Calculated properties

Hf$_{3}$ZrO$_{8}$ (space group P$\bar{4}$m2) was studied in LDA, where its volume equals 10.7 Å³ per atom.

HgCdSnSe$_{2}$S$_{2}$ (space group C2) was studied in PBEsol, where its volume equals 26.9 Å³ per atom.